First-principles data

With r²SCAN, we obtain for the (010) surface of Dy3InS6 (Pnnm) (Dy-terminated, with S and S beneath) a surface energy per unit area of 0.9 J/m2.

Calculations on the (201) surface of Ba4MnGa2S6F4 (Cmce) (S-terminated, with Ga beneath and, on the other side, S-terminated, with Ba beneath) with r²SCAN yield a mean E_surf of 0.59 J/m2, an occupied surface-state level above the bulk VBM of 0.45 eV and a half the trace of the mean surface stress tensor (tensile positive) of 0.3 N/m.

Calculations on the (01-15) surface of delafossite SmCuO2 (terminated by a half layer of SmO2, with Cu beneath) with r²SCAN (remark: 4f levels left out) yield an occupied surface-state level above the bulk VBM of 0.55 eV, an onset of empty surface states below the bulk CB edge of 0.73 eV and a directionally averaged tensile surface stress of 1.1 N/m.

With r²SCAN, we obtain for the (110) surface of Ba2F5 (Ibam) (F-terminated, with Ba beneath) a directionally averaged tensile surface stress of 0.1 N/m.